Q: What does ωB97M-V/SMD//B3LYP-D4 give for the reaction of the HF2⁻ anion with Si(OH)3–OSiH3 (model compound for SiO2) that cleaves the Si–O linkage in water (2 further explicit waters, etchant at 1 mol/L, associative path) (remark: this method missed its lab check)?
A: The Gibbs energy of the product complex relative to the separated reactants (25 °C) is 5.3 kJ/mol.

Q: What does DD-PBE0 give for oxygen interstitial defect in amorphous In-Ga-Zn oxide of metal composition In:Ga:Zn = 1:3:6 (at a site where it rests at charge 0 as a peroxide ion, with O bonded to Ga at 2.25 Å, In at 2.27 Å, and O bonded to Ga at 1.92 Å, Zn at 2.03 Å, Zn at 2.27 Å) (remark: a learned potential made the glass; not checked against measurements, and a related check on crystals missed; one site in one model)?
A: The transition level below conduction band (0/-2) is 1.40 eV and the transition level above valence band (0/-2) is 2.31 eV.

Q: What does rev-vdW-DF2 give for the band of the bend of GeH bonded to three Ge (the lower in wavenumber of 2 such; one mode per cell) at the reacting site after the step O-H* + Hf(NMe2)4 → O-Hf(NMe2)3* + HNMe2 on (2×1)-reconstructed Ge(100) surface with each dimer capped by one OH and one H and all OH on the same side of the row (1.3 nm² cell) (remark: not checked against measurements; the product may have lower forms)?
A: The infrared intensity (per cell, field normal to the surface) is 0.0 km/mol.

Task: estimate the HSE06 on r²SCAN+rVV10 geometries result for an SnS-type monolayer of SnSe (uniform polarization reversal at fixed lattice) (remark: not checked against measurements; not at this method's own saddle).
Answer: switching barrier 58.39 meV per 4-atom cell

Q: What does HSE06 on r²SCAN geometries give for an O atom (bonded to 1 In, 1 Ga and 2 Zn; 3.87 Å from the defect) at interstitial H (charge +1; as a hydroxyl; nearest metals Zn at 2.7 Å, Zn at 2.7 Å, Zn at 2.7 Å, Zn at 3.5 Å and In at 3.8 Å) in amorphous InGaZnO4 of low density (5.24 g/cm³) (remark: such values missed their lab check; a learned potential made the glass; the sign means little, as η is near 1)?
A: The quadrupole coupling C_Q of ¹⁷O is -3.13 MHz.

Task: estimate the vdW-DF2 result for SiF4 adsorption on TiN(111) carrying a complete O overlayer in the positions of the next N plane (coverage 1.08 per nm², intact) (remark: not checked against measurements; an idealized termination).
Answer: adsorption energy (negative if bound) -0.27 eV

Task: estimate the rev-vdW-DF2 result for O2/RuAl(100) (Al-terminated).
Answer: zero-point energy change on adsorption 0.04 eV, net Bader charge on the adsorbate -1.64 e, work function change on adsorption (one adsorbate per 1.07 nm²) 1.01 eV and highest harmonic wavenumber of the adsorbate 783 cm-1

Task: estimate the DFT (r2SCAN) result for an O atom (bonded to 1 Ga and 3 Zn; 3.08 Å from the defect) at an O vacancy holding one H (charge +1; as H on metal; the missing O was bonded to 1 Ga and 2 Zn; nearest metals Ga at 1.7 Å, Zn at 1.9 Å, Zn at 2.9 Å, Ga at 3.4 Å and Zn at 3.4 Å) in a-In–Ga–Zn–O with cation ratio In:Ga:Zn = 1:1:4 (remark: such values missed their lab check; a learned potential made the glass).
Answer: quadrupole coupling C_Q of ¹⁷O -3.00 MHz and field-gradient asymmetry η 0.63

Q: What does DD-r²SCAN give for an interstitial titanium atom (Ti_i) in wurtzite GaN (net spin 1 μB at charge +3 and 2 μB at charge +2)?
A: The transition level above valence band (+3/+2) is 2.04 eV and the transition level below conduction band (+3/+2) is 1.65 eV.

Task: estimate the HSE06 (relaxed in HSE06) result for substitutional N on the O site in amorphous In-Zn-O (In:Zn = 2:1) (Fermi level at the conduction band minimum, against ½N2 and ½O2) (remark: a learned potential made the glass; not checked against measurements, and a related check on crystals missed).
Answer: standard deviation over sites of the formation energy (charge +1) 0.47 eV, standard deviation over sites of the formation energy (charge 0) 0.21 eV and standard deviation over sites of the formation energy (charge -1) 0.36 eV

Task: estimate the hybrid DFT (HSE06) result for an O vacancy near the interface of amorphous HfO2 on amorphous InGa3Zn2O8 (5.5 Å into the amorphous HfO2 from interface 2, at a site bonded to 4 Hf) (remark: one site in one model; one charge is only metastable; a nearby site is lower; a lower state of another sort isn't counted; a lower structure may be missing; this method missed its lab check; includes rebonding).
Answer: vertical level above valence band of amorphous InGa3Zn2O8 (charge +1 to +2) 1.84 eV, relaxation energy after the vertical transition (charge +1 to +2) 1.26 eV and mass-weighted displacement ΔQ between the charge states (+2/+1) 15.5 amu^½ Å

Q: What does scalar-relativistic CCSD(T) give for a free pair of neutral chlorine and nickel atoms (lowest electronic state found, relative to the separate atoms) (remark: not checked against measurements)?
A: The interaction energy (1.1 Å apart) is 35.30 eV, the interaction energy (1.2 Å apart) is 21.30 eV, the interaction energy (1.3 Å apart) is 12.08 eV, the interaction energy (1.4 Å apart) is 5.994 eV, the interaction energy (1.5 Å apart) is 2.013 eV and the interaction energy (1.6 Å apart) is -0.530 eV.

Q: What does RPBE//rev-vdW-DF2 give for NiCl2(a) → NiCl(a) + Cl(a) on NiAl(110)-Al/Ni?
A: The activation barrier from the adsorbed reactant is 0.37 eV and the energy of the transition state relative to the gas-phase reactant is -1.63 eV.

Task: estimate the transition-state theory on r²SCAN+rVV10 result for the reaction Hf(NMe2)4 → C8H23HfN4* + H* (by C-H scission; Hf(NMe2)4 = tetrakis(dimethylamido)hafnium) at a full inhibitor layer of butyl(dimethylamino)dimethylsilane (bound by SiMe2(nBu)(NMe2) → SiC8H20N* + ½ H2; 2.0 per nm²) on bare W(110) (1.48 nm² cell, gas at 10 Pa) (remark: not checked against measurements; an unconfirmed saddle; the inhibitors move aside, over an unknown barrier; with estimated vibrations).
Answer: Arrhenius activation energy of the reaction from the adsorbed state (250 °C) 1.30 eV, log10 of the prefactor of the reaction from the adsorbed state in s⁻¹ (250 °C) 8.5, log10 of the rate constant of the reaction from the adsorbed state in s⁻¹ (250 °C) -4.0, log10 of the reverse rate constant in s⁻¹ (250 °C) 6.6 and log10 of the reaction probability per collision (250 °C) -15.4

Q: What does HSE06 on r²SCAN geometries give for an O atom (neighbours Ga at 1.86 Å (which has 3 O), In at 2.05 Å (6 O), In at 2.26 Å (6 O); 3.06 Å from the defect) at an O vacancy holding two H (charge +1; as H2; the missing O was bonded to 2 In, 1 Ga and 1 Zn; nearest metals Ga at 2.0 Å, Zn at 2.6 Å, In at 2.8 Å, In at 3.1 Å and In at 3.6 Å) in amorphous In-Ga-Zn oxide (In:Ga:Zn = 3:2:1) (remark: not checked against measurements; a learned potential made the glass; it may ionize in a larger cell; this form is never the stable one in HSE06)?
A: The isotropic ¹⁷O hyperfine coupling is -74.7 MHz, the principal ¹⁷O hyperfine value (smallest in size) is -65.1 MHz, the principal ¹⁷O hyperfine value (middle in size) is -65.6 MHz and the principal ¹⁷O hyperfine value (largest in size) is -93.5 MHz.

Q: What does LAK + Boltzmann transport with a constant mean free path give for Ni2MgP (space group Pnma, #62) (r2SCAN structure, axes c < b < a) (remark: the same calculation in r2SCAN missed its lab check; a component's sign depends on the scattering that is assumed; so anisotropic that a polycrystal's value can lie far from the mean)?
A: The ordinary weak-field Hall coefficient at 295 K (negative if electron-like) (field along a) is 0.949 ×10⁻¹⁰ m³/C, the ordinary weak-field Hall coefficient at 295 K (negative if electron-like) (field along b) is 2.49 ×10⁻¹⁰ m³/C, the ordinary weak-field Hall coefficient at 295 K (negative if electron-like) (field along c) is -3.50 ×10⁻¹⁰ m³/C and the ordinary weak-field Hall coefficient at 295 K (negative if electron-like) (averaged over directions) is -0.018 ×10⁻¹⁰ m³/C.